| crystal | space group | system | functional | remark | result |
|---|---|---|---|---|---|
| monoclinic Zn4S3Te | Cm | point defect As_{S} (site 5 of 6), on 1 of 12 sublattice sites | r2SCAN meta-GGA | doubtful | net spin magnetization integrated over the cell 0.341 μ_B; highest spin moment of any atom 0.103 μ_B |
| monoclinic InAl5 | P2/m | - | HSE06 hybrid DFT | - | calculated Eg 0.00 eV |
| orthorhombic Ir2Si | Pnma | point defect Sb_{Si}, on 1 of 8 sublattice sites | PET-MAD-S 1.6 (machine-learned potential) | - | ΔE_sub 2.60 eV |
| monoclinic Cd2HgO3 | Cm | - | LAK | - | calculated gap between the highest occupied and lowest unoccupied levels 0.000 eV |
| monoclinic Ge11C | C2 | point defect Ga_{Ge} (site 6 of 6), on 1 of 22 sublattice sites | r2SCAN meta-GGA | - | unit-cell edge length a 8.184 Å; lattice parameter b 8.085 Å; length of lattice vector c 6.986 Å; average distance from the dopant atom to the nearest neighboring atom 2.070 Å; lattice volume change on a per-atom basis 0.345 % |
| stannite-type Cu2HgSnTe4 | - | point defect W_{Sn}, on 1 of 4 sublattice sites | MACE-MPA-0 (machine-learned potential) | - | ΔE_sub 2.37 eV |
| tetragonal BaLaTe2 | P4/mmm | point defect Ba_{La} (q = 0), 32 atoms per supercell, pure elements as reference | r2SCAN meta-GGA | - | formation energy -0.79 eV |
| triclinic Sn4RuP4 | P1 | - | PET-OMat-S (machine-learned potential) | - | θD^el 334.9 K |
| tetragonal AgInSn2(110) slab | P4/mmm | slab thickness = 11.7 Å | HSE06 hybrid DFT | - | density of states within about 0.2 eV of the Fermi energy 0.384 states/eV per atom |
| monoclinic Ag4CuAl3(110) slab | P2/m | slab thickness = 12.3 Å | HSEsol | - | work function 4.59 eV |
| SnGe11 | C222 | neutral Ge vacancy (site 1 of 5), 24-atom cell | DFT-LDA | - | density of states within about 0.4 eV of the Fermi energy 0.207 states/eV per atom |
| monoclinic Ba2Au2Sn | C2/m | - | DFT (PBEsol) | - | cell volume per atom 29.4 Å³ per atom |
| monoclinic AgCu2 | Cm | - | r2SCAN meta-GGA | - | unit-cell edge length a 3.946 Å; lattice parameter b 3.943 Å; length of lattice vector c 15.64 Å |
| SrCoAsO6 | P312 | (11-20) surface, 7.3 Å film | r2SCAN meta-GGA | - | E_vac − E_VBM 7.12 eV |
| D0a MoNi3(001) slab | - | slab thickness = 8.8 Å | DFT (PBEsol) | - | work function 4.55 eV |
| Ti2Rh3Cu | P-3m1 | (10-10) surface, 3.7 Å film | SOGGA | - | density of states within about 0.2 eV of the Fermi energy 0.971 states/eV per atom |
| orthorhombic TaPt(110) slab | Pmma | slab thickness = 9.5 Å | AM05 | - | work function 4.07 eV |
| trigonal Pt4Cu2Al9 | P3m1 | point defect V_{Al} (q = 0) (site 8 of 9), 45 atoms per supercell, pure elements as reference | r²SCAN+D3(BJ)-ATM+SOC | doubtful: it includes the strain energy of another functional's geometry | formation energy 2.23 eV |
| TiTa2Ge6 | - | (001)-oriented film, film thickness ca. 14 Å, {0001} surface in the underlying hexagonal setting, Mo substitution at the outermost Ta positions | HSE06 hybrid DFT | - | density of states within about 0.2 eV of the Fermi energy 0.480 states/eV per atom |
| trigonal Hf2NiCu3Al2(11-20) slab | P3m1 | slab thickness = 4.1 Å | vdW-DF | - | work function 4.02 eV |
| tetragonal ScHfN2(110) slab | P4/mmm | slab thickness = 6.7 Å | DFT (PBEsol) | - | density of states within about 0.2 eV of the Fermi energy 0.213 states/eV per atom |
| tetragonal ZrTi2C3(110) slab | I4/mmm | slab thickness = 4.4 Å | BEEF-vdW | - | density of states within about 0.2 eV of the Fermi energy 0.217 states/eV per atom |
| rhombohedral Rb2K2HgP2 | R-3m | point defect As_{P}, on 1 of 8 sublattice sites | HSE06 hybrid DFT | doubtful: it includes the strain energy of another functional's geometry | ΔE_sub -0.33 eV |
| orthorhombic ZrSnSe4 | Pmn21 | two-dimensional structure, N = 3 layers | optB88-vdW | - | cleaving energy 0.38 J/m^2 |
| cubic MgRh3B | Pm-3m | - | HSE06 hybrid DFT | - | density of states within about 0.4 eV of the Fermi energy 0.507 states/eV per atom |
| Hf6TiC5N2 | Cm | neutral C vacancy (site 1 of 5), 42-atom cell, from the pure elements | r²SCAN+rVV10 | doubtful: it includes the strain energy of another functional's geometry | formation energy 1.63 eV |
| rhombohedral Cd3Zn2S2Te3(11-20) slab | R3m | slab thickness = 4.3 Å | HSE12s | - | calculated direct band gap 3.082 eV |
| rhombohedral InAl3As2Sb2(11-20) slab | R3m | slab thickness = 10.6 Å | r²SCAN+D3(BJ)-ATM | - | EA 4.23 eV |
| Zr2PbC | P63/mmc | - | vdW-DF3-opt1 | - | density of states within about 0.2 eV of the Fermi energy 0.429 states/eV per atom |
| SrCa3Rh | P-1 | (001) surface, 14.1 Å film | DFT (PBEsol) | - | density of states within about 0.2 eV of the Fermi energy 0.674 states/eV per atom |
| orthorhombic BaHgSnS4 | Ama2 | point defect V_{Hg} (q = 0), 28 atoms per supercell, pure elements as reference | HSE06 hybrid DFT | doubtful: it includes the strain energy of another functional's geometry | formation energy 3.49 eV |
| monoclinic Ba2Ir3O8(110) slab | C2/m | slab thickness = 5.6 Å | DFT-LDA | - | density of states within about 0.2 eV of the Fermi energy 0.509 states/eV per atom |